Calculated properties

With r²SCAN, we obtain for A-site-ordered perovskite NaCu$_3$Ru$_4$O$_{12}$ a bulk modulus of 237 GPa.
Calculations on hexagonal ZrMn$_6$Ge$_6$ (space group P6/mmm, #191) with r²SCAN yield a bulk modulus of 145 GPa.
Calculations on iseite (Mn$_2$Mo$_3$O$_8$) with r²SCAN yield a bulk modulus of 173 GPa.
With r²SCAN, we obtain for tetragonal Rh$_2$HfGa (space group I4/mmm, #139) a bulk modulus of 206 GPa.
Calculations on ZrNb2 (space group I4/mmm) with r²SCAN yield a bulk modulus of 130 GPa.
With r²SCAN, we obtain for TaNbN (space group P4/nmm) a bulk modulus of 272 GPa.
Calculations on DyS (space group Fm-3m) with r²SCAN yield a bulk modulus of 106 GPa.
With PBEsol, we obtain for NiAs-type TiAs (space group P63/mmc) a bulk modulus of 128 GPa.
Calculations on tetragonal CuZn$_2$InSe$_4$ (space group I$\bar{4}$, #82) with r²SCAN yield a bulk modulus of 63 GPa.
With r²SCAN, we obtain for orthorhombic Fe$_2$Rh$_5$Si (space group Pbam, #55) a bulk modulus of 236 GPa.
Calculations on orthorhombic RaSc$_2$O$_4$ (space group Pnma, #62) with r²SCAN yield a bulk modulus of 138 GPa.
With r2SCAN+rVV10, we obtain for rhombohedral Ta$_6$W (space group R$\bar{3}$, #148) a bulk modulus of 221 GPa.
Calculations on cubic Y$_3$GaN (space group Pm$\bar{3}$m, #221) with PBEsol yield a bulk modulus of 96 GPa.
With r²SCAN, we obtain for monoclinic Bi$_2$Te$_2$O$_7$ (space group C2/m, #12) a bulk modulus of 34 GPa.
Calculations on cubic SnSi$_{23}$ (space group Pm$\bar{3}$n, #223) with r²SCAN yield a bulk modulus of 83 GPa.
With r²SCAN, we obtain for tetragonal NbMo$_2$O$_6$ (space group P4$_2$/mnm, #136) a bulk modulus of 225 GPa.
Calculations on monoclinic ScHf$_6$N (space group C2/c, #15) with r²SCAN yield a bulk modulus of 118 GPa.
With r²SCAN, we obtain for Th2Ni2Hg (space group P4/mbm) a bulk modulus of 105 GPa.
With r²SCAN, we obtain for trigonal NiIr$_2$O$_6$ (space group P321, #150) a bulk modulus of 242 GPa.
Calculations on cubic MgAuSb (space group F$\bar{4}$3m, #216) with r²SCAN yield a bulk modulus of 79 GPa.
Calculations on orthorhombic ScRhSi$_2$ (space group Pnma, #62) with r²SCAN yield a bulk modulus of 150 GPa.
Calculations on hexagonal EuAg$_4$Ga (space group P$\bar{6}$m2, #187) with r²SCAN yield a bulk modulus of 74 GPa.
With r²SCAN, we obtain for orthorhombic CuMnHfSe$_4$ (space group Imma, #74) a bulk modulus of 70 GPa.
With r²SCAN, we obtain for LiU3O8 (space group Amm2) a bulk modulus of 171 GPa.
With r²SCAN, we obtain for tetragonal Pd$_5$Ag$_2$Sb (space group I4/mmm, #139) a bulk modulus of 149 GPa.
With r²SCAN, we obtain for YPdIn (space group P-62m) a bulk modulus of 95 GPa.
With r²SCAN, we obtain for cubic RuTeSe (space group P2$_1$3, #198) a bulk modulus of 131 GPa.
With r²SCAN, we obtain for triclinic Rh$_3$Sn$_2$Si (space group P1, #1) a bulk modulus of 125 GPa.
Calculations on perovskite CaRuO$_3$ with r²SCAN yield a bulk modulus of 194 GPa.
With r²SCAN, we obtain for Ho2HfPt9 (space group P4/mmm) a bulk modulus of 210 GPa.
Calculations on orthorhombic Ru$_5$Rh$_7$ (space group Cmmm, #65) with r²SCAN yield a bulk modulus of 305 GPa.
With r²SCAN, we obtain for orthorhombic Ti$_4$AlN$_2$ (space group Cmcm, #63) a bulk modulus of 185 GPa.